First-principles data

At the r2SCAN level, Al3GaAs2Sb2 (P3m1) shows a volume of 26.0 Å³/atom.
According to PBE, ordered Si0.5Ge2.5N4 (R-3m) has a volume of 9.9 Å³/atom.
At the MEAM (force field) level, CoPd (Fd-3m) shows a volume of 13.1 Å³/atom.
According to PET-MAD-S 1.6+D3(BJ) (machine-learned potential), ZnGeBr6 (R3) has a volume of 27.4 Å³/atom.
At the PET-OMAD-S (machine-learned potential) level, SnPb3C2Ge2 (P3m1) shows a volume of 23.8 Å³/atom.
At the PBE level, NbV5Sn2 (P-4m2) shows a volume of 15.9 Å³/atom.
According to SevenNet-l3i5 (machine-learned potential), monoclinic GaAlO3 (C2/m) has a volume of 10.4 Å³/atom.
At the MACE-MPA-0 (machine-learned potential) level, In2Ga2P3As (Cmm2) shows a volume of 24.4 Å³/atom.